Simulation summary

TiRuTe (F-43m), +3% biaxial strain in the (111) plane by DFT-PBE -> harmonic average of the effective mass of holes over crystal directions 0.577 m0, strain-induced change in total energy 21.58 meV/atom, average in-plane stress (tensile positive) 5.778 GPa
Ga2PAs (F-43m) by GFN1-xTB (tight binding) -> V/N 23 Å³/atom
Cs2HgS2 (Pbam) by DFT (LDA) -> electron band mass 0.50 m0
LiSb2 (Cmcm) by PET-OMat-S (machine-learned potential) -> ΔHf -0.2 eV atom⁻¹
CoPd3Si4 (Pm) by DFT-PBEsol -> DOS at EF 0.250 states/eV per atom
KLaSn2O6 (P4/mmm) by DFT-PBE -> electron band mass 0.19 m0
PbH2GeO4 (I-42d), at 6 GPa by DFT-PBEsol -> calculated minimum direct band gap 4.007 eV
ordered ZrSi0.5Ge0.5 (C2/m) by optB88-vdW -> electronic density of states near the Fermi level (within about 0.2 eV) 0.413 states/eV per atom, mean magnitude of the group velocity on the Fermi surface 3.807 10⁵ m/s
YInGa4N6 (Cm) by SevenNet-l3i5 (machine-learned potential) -> ΔHf -0.6 eV atom⁻¹
RbAlF4 (P4/mmm) by HSE06@PBE -> calculated minimum direct band gap 9.822 eV
CdCoMn4O8 (F-43m) by PBE+U -> total magnetic moment per atom 0.9 μB/atom
ordered Ta0.25Nb0.75O2 (Cmmm), -1% biaxial strain in the (001) plane by DFT-PBE -> electronic density of states near the Fermi level (within about 0.4 eV) 0.488 states/eV per atom, average in-plane stress (tensile positive) -3.106 GPa